## MgZnF$_{4}$ [Cmmm], (100) face, 6.7 Å film
HSE06@PBE results
conduction band minimum below the vacuum level: 4.39 eV

## HfSiO4 [I41/amd], (110) surface, 6.9 Å film
PBEsol results
conduction band minimum below the vacuum level: 3.38 eV

## K2PtCl6-type Rb$_{2}$TiCl$_{6}$, (111) face, 17.7 Å film
PBE results
conduction band minimum below the vacuum level: 4.50 eV

## Bi$_{2}$SSe$_{2}$ [R-3m], 2D sheet, 3 layers
r²SCAN+rVV10 results
conduction band minimum below the vacuum level: 5.11 eV

## B$_{2}$NP [R3m], (11-20) face, 8.6 Å film
PBEsol results
conduction band minimum below the vacuum level: 4.66 eV

## low quartz (SiO$_{2}$), (0001) face, 5.5 Å film
LDA results
conduction band minimum below the vacuum level: 4.95 eV
measured: SiO2 (phase not stated): electron affinity 0.9 eV

## YScAl2N4 [R-3m], (11-20) surface, 6.2 Å film
PBEsol results
conduction band minimum below the vacuum level: 2.16 eV

## HfZrO$_{4}$ [Pc], (010) face, 10.5 Å film
revTPSS results
conduction band minimum below the vacuum level: 2.88 eV

## GeSSe, neutral S-on-Se antisite in a sheet, 36-atom cell
HSE06 results
remark: doubtful
conduction band minimum below the vacuum level: 5.79 eV

## Si$_{2}$N$_{2}$O, thin film exposing the (010) face, about 8 Å thick, with P for the outermost N
HSE06@PBE results
conduction band minimum below the vacuum level: 3.54 eV

## BiVO$_{4}$ [P4/nbm], (100) face, 8.4 Å film
PBEsol results
conduction band minimum below the vacuum level: 5.60 eV

## Pb$_{2}$TiSnO$_{6}$ [Amm2], (010) face, 8.0 Å film
LDA results
conduction band minimum below the vacuum level: 3.62 eV

## Al$_{3}$P$_{2}$As [P3m1], (11-20) face, 9.8 Å film
HSE06@PBE results
conduction band minimum below the vacuum level: 4.45 eV

## Lu4S5O [C2], (100) surface, 9.8 Å film
r2SCAN results
conduction band minimum below the vacuum level: 2.93 eV

## AgO$_{4}$I [I-42m], (110) face, 3.7 Å film
HSE06@PBE results
conduction band minimum below the vacuum level: 5.48 eV

## Sb2SSeTe [P21/m], (010) surface, 8.1 Å film
HSEsol results
conduction band minimum below the vacuum level: 3.69 eV

## Bi$_{3}$Sb$_{3}$Se$_{4}$Te$_{5}$ [Cm], 2D sheet, 1 layer
PBE+D3(BJ) results
remark: doubtful
conduction band minimum below the vacuum level: 4.39 eV

## GeSiCSn [R3m], (11-20) face, 3.8 Å film
PBE results
conduction band minimum below the vacuum level: 4.02 eV

## ScGe$_{2}$SbSe$_{5}$ [P3m1], 2D sheet, 1 layer
HSE06 results
remark: doubtful
conduction band minimum below the vacuum level: 4.07 eV

## alpha-PbO$_{2}$ [Pbcn], (100) face, 10.1 Å film
PBE results
conduction band minimum below the vacuum level: 7.59 eV

## Mo3S4Te2, neutral S vacancy (site 3 of 4) in a sheet, 27-atom cell
HSE06 results
remark: doubtful
conduction band minimum below the vacuum level: 3.50 eV

## Sc$_{2}$Ni$_{2}$SnTe [R3m], (11-20) face, 8.6 Å film
PBEsol results
conduction band minimum below the vacuum level: 3.86 eV

## MgCdTe$_{2}$ [R3m], (11-20) face, 7.0 Å film
PBE results
conduction band minimum below the vacuum level: 3.62 eV

## α-CsReO$_{4}$, (001) face, 7.3 Å film
HSE06@PBE results
conduction band minimum below the vacuum level: 2.44 eV

## InGaAlAs$_{3}$, thin film exposing the (10-10) face, about 7 Å thick (on the ordered crystal's own axes)
HSE03 results
conduction band minimum below the vacuum level: 3.74 eV

## beta-Si$_{3}$N$_{4}$ [P6$_{3}$/m], (0001) face, 5.9 Å film
PBE+D3(BJ) results
conduction band minimum below the vacuum level: 3.82 eV
measured: Si3N4 (amorphous): electron affinity 2 eV

## MgCdS2 [R-3m], (11-20) surface, 15.2 Å film
PBE results
conduction band minimum below the vacuum level: 4.29 eV

## Ga2NAs [P3m1], (11-20) surface, 5.4 Å film
PBE results
conduction band minimum below the vacuum level: 4.55 eV

## InAl$_{4}$Sb$_{5}$ [Imm2], (100) face, 6.7 Å film
vdW-DF-cx results
conduction band minimum below the vacuum level: 4.61 eV

## KCaCO$_{3}$F, thin film exposing the (11-20) face, about 8 Å thick, with S for the outermost O
PBE+D4 results
conduction band minimum below the vacuum level: 2.14 eV

## ZrGeO4 [I41/a], (001) surface, 10.5 Å film
LDA results
conduction band minimum below the vacuum level: 4.09 eV

## ilmenite-type LiNbO$_{3}$, (0001) face, 9.4 Å film
PBEsol results
conduction band minimum below the vacuum level: 2.73 eV
measured: LiNbO3 (R3c): electron affinity 1.5 eV